Simulation summary

Q: What does optB88-vdW//rev-vdW-DF2 give for the reaction Al(N(CH3)2)2* + ZrBr4* → Al(N(CH3)2)2Br* + ZrBr3* on Al-terminated D023-ZrAl3(110) (remark: the same calculation in rev-vdW-DF2 missed its lab check)?
A: The E_a relative to separately adsorbed reactants is 0.56 eV.

Q: What does r2SCAN meta-GGA give for an O atom (bonded to 3 Ga; 3.20 Å from the defect) at an O vacancy holding one H (charge -1; as H on metal; the missing O was bonded to 3 Ga; nearest metals Ga at 1.7 Å, Ga at 1.9 Å, Ga at 2.1 Å, Ga at 3.1 Å and Ga at 3.3 Å) in amorphous Ga₂O₃ (remark: such values missed their lab check; a learned potential made the glass; metals trap two of the electrons; includes a lasting rearrangement of the glass)?
A: The C_Q(¹⁷O) is 5.16 MHz and the EFG asymmetry parameter η is 0.80.